compound	symmetry	theory	remark	mixing enthalpy with respect to P4/mmm Ti3Pd5 and P4/mmm Zr3Pd5 [meV/atom]
ZrTi2Pd5	Imm2	DFT-PBEsol	doubtful: the cell and its end members may not have kept one structure	11.83